Cd2BaP2 (I4/mmm, no. 139) by DFT-PBEsol => lowest q = 0 optical phonon frequency ν_opt (minus sign if imaginary) 52.63 cm^-1
SrRu2As2 (I4/mmm, no. 139) by DFT-PBEsol (remark: without LO-TO splitting) => highest optical phonon frequency at Γ 280 cm^-1